Calculated properties

| formula | system | theory | remark | result |
|---|---|---|---|---|
| gaseous GaH(NMe2)2 | name: bis(dimethylamido)hydridogallium | CCSD(T)//ωB97X-D3(BJ) | not checked against measurements | adiabatic ionization energy 7.54 eV |
| gaseous Ni(allyl)(hfac) | name: (allyl)(hexafluoroacetylacetonato)nickel | ωB97M-V//ωB97X-D3(BJ) | not checked against measurements | AIE (cation rearranges) 8.25 eV; vertical electron affinity (VEA) 0.89 eV; adiabatic electron affinity 1.37 eV; VDE of the anion 1.69 eV |
| gaseous Sb(tBu)Cl | name: (tert-butyl)chloroantimony | ωB97M-V//ωB97X-D3(BJ) | not checked against measurements | adiabatic ionization energy 7.62 eV |
| gaseous V(NtBu)I2 | name: (tert-butylimido)diiodovanadium | ωB97M-V//ωB97X-D3(BJ) | not checked against measurements | adiabatic ionization energy 8.41 eV |
| gaseous Se(NEt2)(OH) | name: (diethylamido)(hydroxo)selenium | B2GP-PLYP-D3(BJ)//ωB97X-D3(BJ) | not checked against measurements; the ion is at best metastable | adiabatic ionization energy 7.53 eV |
| gaseous YCl2(PMe3) | name: dichloro(trimethylphosphine)yttrium | ωB97M-V//ωB97X-D3(BJ) | not checked against measurements | adiabatic ionization energy 5.16 eV |
| gaseous Zr(NHtBu)(OMe)2 | name: (tert-butylamido)dimethoxozirconium | ωB97M-V//ωB97X-D3(BJ) | not checked against measurements | AIE (cation rearranges) 5.54 eV |
| gaseous PGMEA | name: 1-methoxy-2-propyl acetate | CCSD(T)//ωB97X-D3(BJ) | not checked against measurements | AIE (cation rearranges) 8.46 eV |
| gaseous TeMe(NEt2) | name: (diethylamido)(methyl)tellurium | CCSD(T)//ωB97X-D3(BJ) | not checked against measurements; the ion is at best metastable | adiabatic ionization energy 7.02 eV |
| gaseous CrO2Et2 | name: diethyldioxochromium | ωB97M-V//ωB97X-D3(BJ) | not checked against measurements; unsure, as CCSD(T) disagrees | AIE (cation rearranges) 7.64 eV; vertical electron affinity (VEA) 2.15 eV; adiabatic electron affinity 2.71 eV; VDE of the anion 3.10 eV |
| gaseous Y(NMe2)(OH) | name: (dimethylamido)(hydroxo)yttrium | ωB97M-V//ωB97X-D3(BJ) | not checked against measurements | adiabatic ionization energy 5.28 eV |
| gaseous Ti(OMe)4(NHMe2) | name: (dimethylamine)tetramethoxotitanium | PBE0-D3(BJ)//ωB97X-D3(BJ) | not checked against measurements; DFT may falsely share the charge between the ion's pieces | adiabatic ionization potential (cation consists of loosely bound fragments) 7.27 eV |